First-principles data

compound	symmetry	system	method	remark	result
monoclinic Ag3O4 (trisilver tetroxide)	P2_1/c, no. 14	neutral O_i, 28-atom cell	PBEsol	-	mean density of states in a window of roughly ±0.4 eV centred on EF 0.373 states/eV per atom
HfTiSe4	P-3m1	neutral Hf vacancy, 24-atom cell	PBE+D3(BJ)	-	mean density of states in a window of roughly ±0.4 eV centred on EF 0.502 states/eV per atom
hcp aluminium	-	-	r²SCAN	-	mean density of states in a window of roughly ±0.4 eV centred on EF 0.384 states/eV per atom
hexagonal WVS2Se2	P-6m2, no. 187	-	PBE+D3(BJ)	-	mean density of states in a window of roughly ±0.4 eV centred on EF 0.289 states/eV per atom; spin polarisation of the electronic states near the Fermi level -8.74 %; maximum site-projected spin moment 0.729 μ_B
hexagonal ZrSSe	P6_3mc, no. 186	P_S, 1 in 8	LDA	doubtful	mean density of states in a window of roughly ±0.4 eV centred on EF 0.364 states/eV per atom
hexagonal strontium copper phosphide SrCuP	P6_3/mmc, no. 194	neutral v_Cu, 24-atom cell	PBE+D3	doubtful	mean density of states in a window of roughly ±0.4 eV centred on EF 0.172 states/eV per atom
orthorhombic Ag-Cu-In compound Ag3Cu3In2	Pmm2, no. 25	-	WC	-	mean density of states in a window of roughly ±0.4 eV centred on EF 0.270 states/eV per atom
tetragonal cobalt nickel silicide CoNiSi4	P4/nmm, no. 129	Ge_Si (next to 2 Co, 2 Ni and 6 Si), 1 in 32	PBEsol	-	mean density of states in a window of roughly ±0.4 eV centred on EF 0.198 states/eV per atom
InSnO3Br	Pmmm	-	PBEsol	-	mean density of states in a window of roughly ±0.4 eV centred on EF 0.105 states/eV per atom
tetragonal yttrium titanium aluminum nitride Y2TiAlN4	P-42m, no. 111	-	r²SCAN	-	mean density of states in a window of roughly ±0.4 eV centred on EF 0.307 states/eV per atom
orthorhombic Sn2S3Te	Ima2, no. 46	Bi_Sn (next to 4 S and 2 Te), 12.5% Bi	LDA	-	mean density of states in a window of roughly ±0.4 eV centred on EF 0.237 states/eV per atom
orthorhombic hafnium titanium nitride HfTi7N4	Amm2, no. 38	-	r2SCAN+rVV10	-	mean density of states in a window of roughly ±0.4 eV centred on EF 0.458 states/eV per atom
monoclinic cobalt nickel silicide Co2NiSi6	C2/m, no. 12	Pt_Ni, 1 in 4	r²SCAN	-	mean density of states in a window of roughly ±0.4 eV centred on EF 0.213 states/eV per atom
Hf3Ti2Ga3	P63/mcm	neutral Ga-on-Hf antisite, 32-atom cell	PBEsol	-	mean density of states in a window of roughly ±0.4 eV centred on EF 0.826 states/eV per atom
monoclinic Ni2BiAsP2	P2_1, no. 4	-	PBEsol	-	mean density of states in a window of roughly ±0.4 eV centred on EF 0.360 states/eV per atom; alloy formation enthalpy from the Pca21 parent compounds NiAsP and NiBiP 39.90 meV atom⁻¹
TaWMoN3	P3m1	Hf substituting for W, 1 in 4	PBE	-	mean density of states in a window of roughly ±0.4 eV centred on EF 0.385 states/eV per atom
rhombohedral Ga2PSb	R3m, no. 160	Cd_Ga (next to 1 P and 3 Sb), 7.14% Cd	PBEsol	-	mean density of states in a window of roughly ±0.4 eV centred on EF 0.133 states/eV per atom
monoclinic Ge3C	Cm, no. 8	-	LDA	-	mean density of states in a window of roughly ±0.4 eV centred on EF 0.123 states/eV per atom
milotaite (PdSbSe)	-	-	PBEsol	-	mean density of states in a window of roughly ±0.4 eV centred on EF 0.405 states/eV per atom
HfZr2TiN4	P2/m	W substituting for Zr (site 2 of 2), under +1.2% of biaxial strain in the (001) plane ({0001} on the underlying hexagonal axes), 12.5% W	PBEsol	-	mean density of states in a window of roughly ±0.4 eV centred on EF 0.380 states/eV per atom
orthorhombic titanium iridium oxide TiIrO4	Cmmm, no. 65	N_O (next to 1 Ir and 2 Ti), 1 in 16	PBEsol	-	mean density of states in a window of roughly ±0.4 eV centred on EF 0.394 states/eV per atom
trigonal AlGaNAs	P3m1, no. 156	-	PBE	-	mean density of states in a window of roughly ±0.4 eV centred on EF 0.129 states/eV per atom
hexagonal Ca-Pt compound CaPt5	P6/mmm, no. 191	-	PBEsol	-	mean density of states in a window of roughly ±0.4 eV centred on EF 0.659 states/eV per atom
monoclinic Ti3CN2	C2/m, no. 12	Hf_Ti (site 1 of 2), 1 in 15	r²SCAN	-	mean density of states in a window of roughly ±0.4 eV centred on EF 0.331 states/eV per atom